Computed values

Compound, Symmetry, Case, Method, Remark, Result
Zr8Cu, I4/mmm, "(100) surface, 18.9 Å film", HSE06, -, mean density of states in a window of roughly ±0.2 eV centred on E_F 0.857 states/eV per atom
CaCu2Al2, P4/nmm, -, MS-PBEl, doubtful, mean density of states in a window of roughly ±0.2 eV centred on E_F 0.427 states/eV per atom
VCr2, I4/mmm, -, PBEsol+SOC, -, mean density of states in a window of roughly ±0.2 eV centred on E_F 0.496 states/eV per atom
O3-NaTiS2, R-3m, -, HISS, -, mean density of states in a window of roughly ±0.2 eV centred on E_F 0.521 states/eV per atom; average electron speed at the Fermi level 4.068 10⁵ m/s
Mn3Ga2Al2, -, "slab cut parallel to the (100) plane, approximately 8 Å thick, indexed in the ordered unit cell, with In on the outermost Al sites", r2SCAN, -, mean density of states in a window of roughly ±0.2 eV centred on E_F 0.529 states/eV per atom; spin polarisation near the Fermi level -24.09 %; highest spin moment of any atom 3.622 μ_B
(101)-oriented Pt2Ni3 surface, I4/mmm, 10.6-Å-thick slab, HSE06, -, mean density of states in a window of roughly ±0.2 eV centred on E_F 0.323 states/eV per atom; spin polarisation near the Fermi level -7.77 %; highest spin moment of any atom 1.259 μ_B
Zr4SiC2P, P-6m2, -, HSE12, -, mean density of states in a window of roughly ±0.2 eV centred on E_F 0.261 states/eV per atom
Ni2PTe2, P6_3/mmc, "nanosheet, 2L", r²SCAN+rVV10, -, mean density of states in a window of roughly ±0.2 eV centred on E_F 0.494 states/eV per atom
FeCu8, I4/mmm, -, HSE06, not the ground state, mean density of states in a window of roughly ±0.2 eV centred on E_F 0.272 states/eV per atom; spin polarisation near the Fermi level -16.85 %; highest spin moment of any atom 3.412 μ_B
(100)-oriented NbRhNi surface, Amm2, 13.5-Å-thick slab, r2SCAN, -, mean density of states in a window of roughly ±0.2 eV centred on E_F 0.656 states/eV per atom
Pt2In3, P-3m1, "(0001) surface, 5.5 Å film", PBEsol, -, mean density of states in a window of roughly ±0.2 eV centred on E_F 0.446 states/eV per atom
(010)-oriented HfCoSi surface, Pnma, 3.8-Å-thick slab, LDA, -, mean density of states in a window of roughly ±0.2 eV centred on E_F 1.006 states/eV per atom
NbAu4Ag, P4/mmm, "(110) surface, 4.1 Å film", r2SCAN, doubtful, mean density of states in a window of roughly ±0.2 eV centred on E_F 0.343 states/eV per atom
Y3RhGa3Sn2, P-62m, -, PBEsol, -, mean density of states in a window of roughly ±0.2 eV centred on E_F 0.309 states/eV per atom; modulus of rigidity (Hill average) 50.93 GPa; Young's modulus E in the Hill approximation 126.4 GPa; elastic stiffness constant C11 124.8 GPa; elastic stiffness constant C12 51.15 GPa; elastic stiffness constant C13 56.40 GPa
Ti2NbSi6, C222, -, HSE06, -, mean density of states in a window of roughly ±0.2 eV centred on E_F 0.238 states/eV per atom
(100)-oriented Co2PtNi surface, I4/mmm, 3.6-Å-thick slab, LDA+SOC, doubtful, mean density of states in a window of roughly ±0.2 eV centred on E_F 1.730 states/eV per atom
La4Y4Sc, I4/mmm, "(100) surface, 10.6 Å film", HSE06, -, mean density of states in a window of roughly ±0.2 eV centred on E_F 1.349 states/eV per atom
TiV2Ir, Ama2, -, r2SCAN, -, mean density of states in a window of roughly ±0.2 eV centred on E_F 0.717 states/eV per atom
VWGeSi3, P4mm, "(110) surface, 9.0 Å film", HSE06, -, mean density of states in a window of roughly ±0.2 eV centred on E_F 0.456 states/eV per atom
(100)-oriented HfTiC2 surface, Pmmn, 9.5-Å-thick slab, r2SCAN, -, mean density of states in a window of roughly ±0.2 eV centred on E_F 0.295 states/eV per atom
Mn5ZnGa4, P4/mmm, -, r2SCAN, doubtful, mean density of states in a window of roughly ±0.2 eV centred on E_F 0.473 states/eV per atom
(110)-oriented MgAuIn surface, F-43m, 6.8-Å-thick slab, TASK, -, mean density of states in a window of roughly ±0.2 eV centred on E_F 0.490 states/eV per atom
(100)-oriented YTi2Al4 surface, I4/mmm, 10.3-Å-thick slab, r²SCAN+SOC, -, mean density of states in a window of roughly ±0.2 eV centred on E_F 0.989 states/eV per atom
(100)-oriented LaCoAs2 surface, P4/nmm, 11.7-Å-thick slab, PBEsol, -, mean density of states in a window of roughly ±0.2 eV centred on E_F 0.611 states/eV per atom; highest spin moment of any atom 0.000 μ_B
(11-20)-oriented AuSn2Sb surface, R3m, 6.2-Å-thick slab, HSE06, doubtful, mean density of states in a window of roughly ±0.2 eV centred on E_F 0.345 states/eV per atom
WVS4, Cm, -, LDA, -, mean density of states in a window of roughly ±0.2 eV centred on E_F 0.486 states/eV per atom
Ti4CuZn, P4/mmm, "(110) surface, 10.3 Å film", r2SCAN, -, mean density of states in a window of roughly ±0.2 eV centred on E_F 1.154 states/eV per atom
MoNiCu, P-6m2, "(11-20) surface, 8.2 Å film", r2SCAN, -, mean density of states in a window of roughly ±0.2 eV centred on E_F 1.054 states/eV per atom
Sr3CaZn2, P4/mmm, "(110) surface, 10.9 Å film", PBEsol, -, mean density of states in a window of roughly ±0.2 eV centred on E_F 1.012 states/eV per atom
(001)-oriented TiNi2Cu surface, Pmmn, 4.4-Å-thick slab, LDA, -, mean density of states in a window of roughly ±0.2 eV centred on E_F 0.829 states/eV per atom
Mg3Ir2Ag, -, "slab cut parallel to the (110) plane, film thickness ~11 Å, plane indexed on the ordered lattice", PBEsol, -, mean density of states in a window of roughly ±0.2 eV centred on E_F 0.475 states/eV per atom
(100)-oriented LaPtPdGa2 surface, P4/nmm, 8.6-Å-thick slab, r²SCAN+SOC, -, mean density of states in a window of roughly ±0.2 eV centred on E_F 0.626 states/eV per atom